At the DFT (r2SCAN) level, orthorhombic AsS₄Sc₅(010) (Immm) shows a r²SCAN adsorption energy E_ads of molecularly adsorbed NH₃ of -0.93 eV. At the DFT (r2SCAN) level, monoclinic BiGd₃O₃₆Ta₁₂(010) (Cm) shows a specific surface energy of 1.3 J/m^2.